LC-ωPBE-D3(BJ)/SMD//B3LYP-D4 predicts that the aqueous cleavage of the Si-C bond of Si(OSiH3)3-CH3 (a cluster model of a low-k organosilicate) by HF2⁻ (3 further explicit waters, etchant at 1 mol/L, associative path) (remark: this method missed its lab check) has a Gibbs energy barrier at 25 °C (largest rise from the reactants or any minimum reached first) of 167.6 kJ/mol and a log10 of the Eyring rate per bond in s⁻¹ (25 °C, 1 mol/L of etchant) of -16.6. LC-ωPBE-D3(BJ)/SMD//B3LYP-D4 predicts that the aqueous cleavage of the Si-N bond of Si(NH2)2-NH in the ring Si(NH2)2NH(SiH2NH) (a cluster model of silicon nitride) by HF with H3O⁺ (3 further explicit waters, etchant at 1 mol/L, its parts already together, an alternative to the lowest path found, associative path) (remark: this method missed its lab check; ωB97M-V's Si-N barriers are far below those from measured etch rates) has a Gibbs energy barrier at 25 °C (largest rise from the reactants or any minimum reached first) of 17.8 kJ/mol. LC-ωPBE-D3(BJ)/SMD//B3LYP-D4 predicts that H2PO4⁻-assisted hydrolysis of the Si–O bond in Si(OSiH3)(OH)2-OSiH3 (SiO2 cluster model) in aqueous solution (3 further explicit waters, etchant at 1 mol/L, associative path) (remark: this method missed its lab check) has a Gibbs energy barrier at 25 °C (largest rise from the reactants or any minimum reached first) of 60.2 kJ/mol and a log10 of the Eyring rate per bond in s⁻¹ (25 °C, 1 mol/L of etchant) of 2.2. PBE0-D3(BJ)/SMD//B3LYP-D4 predicts that the aqueous cleavage of the Si-H bond of Si(BH3⁻)(SiH3)(OH)-H (a cluster model of silicon with boron) by HF (3 further explicit waters, etchant at 1 mol/L, associative path) (remark: this method missed its lab check) has a Gibbs energy barrier at 25 °C (largest rise from the reactants or any minimum reached first) of 105.6 kJ/mol and a log10 of the Eyring rate per bond in s⁻¹ (25 °C, 1 mol/L of etchant) of -5.7. ωB97M-V/SMD//B3LYP-D4 gives the aqueous cleavage of the Si-O bond of Si(OSiH3)(OH)2-OSiH3 (a cluster model of SiO2) by HF (6 further explicit waters, etchant at 1 mol/L, associative path) (remark: this method missed its lab check) a Gibbs energy barrier at 25 °C (largest rise from the reactants or any minimum reached first) of 59.3 kJ/mol, a log10 of the Eyring rate per bond in s⁻¹ (25 °C, 1 mol/L of etchant) of 2.4 and a log10 of the second-order Eyring rate constant per bond in L mol⁻¹ s⁻¹ (25 °C, dilute limit) of 2.4. LC-ωPBE-D3(BJ)/SMD//B3LYP-D4 predicts that the aqueous cleavage of the In-N bond of [In(OH)3-NH2]⁻ (a cluster model of InN in an alkali) by F⁻ (3 further explicit waters, etchant at 1 mol/L, a path on which the metal first binds the new group) (remark: this method missed its lab check; continuum solvation is poor at so high a charge; the metal has fewer neighbors than in many solids, so may react far more easily than its film; the metal may hold too few waters; ωB97M-V's barriers on metals are below measured ones) has a Gibbs energy barrier at 25 °C (largest rise from the reactants or any minimum reached first) of 28.4 kJ/mol and a log10 of the Eyring rate per bond in s⁻¹ (25 °C, 1 mol/L of etchant) of 7.8. r2SCAN-D4/SMD//B3LYP-D4 gives the aqueous oxidation of the Si-Si bond of Si(AsH2)(SiH3)(OH)-SiH3 (a cluster model of silicon with arsenic) by HO2⁻ (3 further explicit waters, etchant at 1 mol/L, multistep oxidation) (remark: this method missed its lab check) a Gibbs energy barrier at 25 °C (largest rise from the reactants or any minimum reached first) of 36.9 kJ/mol and a log10 of the Eyring rate per bond in s⁻¹ (25 °C, 1 mol/L of etchant) of 6.3. DLPNO-CCSD(T)/CBS//B3LYP-D4 plus ωB97M-V/SMD solvation predicts that aqueous-phase Si–Br cleavage through HF attack on a Si(SiH3)3–Br cluster representing silicon after halogen etching (no further explicit waters, etchant at 1 mol/L, direct path with no adduct) (remark: this method missed its lab check) has a Gibbs energy barrier at 25 °C (largest rise from the reactants or any minimum reached first) of 164.4 kJ/mol and a log10 of the Eyring rate per bond in s⁻¹ (25 °C, 1 mol/L of etchant) of -16.0. LC-ωPBE-D3(BJ)/SMD//B3LYP-D4 gives acid-mediated hydrolysis of the silicon–fluorine bond by aqueous H3O⁺ on a halogen-etched silicon surface modeled as a SiH(SiH3)2–F cluster (3 further explicit waters, etchant at 1 mol/L, an alternative to the lowest path found, direct path with no adduct) (remark: this method missed its lab check; rough, as a constrained structure stands in for a saddle; probably too high, as the hydronium must stay beside the bond) a Gibbs energy barrier at 25 °C (largest rise from the reactants or any minimum reached first) of 94.6 kJ/mol. PBE0-D3(BJ)/SMD//B3LYP-D4 gives the aqueous oxidation of the Si-H bond of Si(OSiH3)(SiH3)2-H (a cluster model of silicon's native oxide) by peracetic acid (3 further explicit waters, etchant at 1 mol/L, multistep oxidation) (remark: this method missed its lab check) a Gibbs energy barrier at 25 °C (largest rise from the reactants or any minimum reached first) of 92.2 kJ/mol and a log10 of the Eyring rate per bond in s⁻¹ (25 °C, 1 mol/L of etchant) of -3.4. PBE0-D3(BJ)/SMD//B3LYP-D4 gives the Si(NH2)2F-NHSiH3 + H2O reaction in aqueous solution (Si–N cleavage, silicon nitride cluster model) (no further explicit waters, etchant at 1 mol/L, associative path) (remark: this method missed its lab check; probably overstates the barrier, as another protonated group would leave first; ωB97M-V's Si-N barriers are far below those from measured etch rates) a Gibbs energy barrier at 25 °C (largest rise from the reactants or any minimum reached first) of 106.2 kJ/mol and a log10 of the Eyring rate per bond in s⁻¹ (25 °C, in pure water) of -5.8. ωB97M-V/C-PCM//B3LYP-D4 gives Sc–O bond cleavage in Sc(OH)2(H2O)-OSc(OH)2(H2O) (a cluster model of Sc2O3) by H2O2 in aqueous solution with the reagent's O–O bond left intact (3 further explicit waters, etchant at 1 mol/L, a path on which the metal first binds the new group) (remark: this method missed its lab check; the metal has fewer neighbors than in many solids, so may react far more easily than its film; the metal may hold too few waters; ωB97M-V's barriers on metals are below measured ones; forms with a further bridge, which can be much lower, were left out) a Gibbs energy barrier at 25 °C (largest rise from the reactants or any minimum reached first) of 45.1 kJ/mol and a log10 of the Eyring rate per bond in s⁻¹ (25 °C, 1 mol/L of etchant) of 4.9. PBE0-D3(BJ)/SMD//B3LYP-D4 predicts that the aqueous oxidation of the Ge-Sn bond of Ge(OH)3-SnH3 (a cluster model of GeSn) by H2O2 (3 further explicit waters, etchant at 1 mol/L, an alternative to the lowest path found, multistep oxidation) (remark: this method missed its lab check) has a Gibbs energy barrier at 25 °C (largest rise from the reactants or any minimum reached first) of 124.1 kJ/mol. ωB97M-V/SMD//B3LYP-D4 gives the aqueous oxidation of the Ga-As bond of Ga(OH)2(H2O)-AsH2 (a cluster model of GaAs) by H2O2 (4 further explicit waters, etchant at 1 mol/L, an alternative to the lowest path found, multistep oxidation) (remark: this method missed its lab check; probably too high, as this functional overestimates saddles with a long O-O bond; the metal has fewer neighbors than in many solids, so may react far more easily than its film; the metal may hold too few waters; ωB97M-V's barriers on metals are below measured ones) a Gibbs energy barrier at 25 °C (largest rise from the reactants or any minimum reached first) of 111.9 kJ/mol. DLPNO-CCSD(T)/CBS//B3LYP-D4 plus ωB97M-V/SMD solvation predicts that NH3-assisted hydrolysis of the Si–H bond of the silicon cluster model SiH(SiH3)2-H in aqueous solution (3 further explicit waters, etchant at 1 mol/L, associative path) (remark: this method missed its lab check) has a Gibbs energy barrier at 25 °C (largest rise from the reactants or any minimum reached first) of 106.5 kJ/mol and a log10 of the Eyring rate per bond in s⁻¹ (25 °C, 1 mol/L of etchant) of -5.9. LC-ωPBE-D3(BJ)/SMD//B3LYP-D4 gives the aqueous cleavage of the Si-N bond of SiF2-NH in the ring SiF2NH(SiH2NH)2 (a cluster model of silicon nitride) by HF with H3O⁺ (3 further explicit waters, etchant at 1 mol/L, its parts already together, associative path) (remark: this method missed its lab check; rough, as its top isn't a saddle; ωB97M-V's Si-N barriers are far below those from measured etch rates) a Gibbs energy barrier at 25 °C (largest rise from the reactants or any minimum reached first) of 28.0 kJ/mol and a log10 of the Eyring rate per bond in s⁻¹ (25 °C, 1 mol/L of preassociated etchant) of 7.9.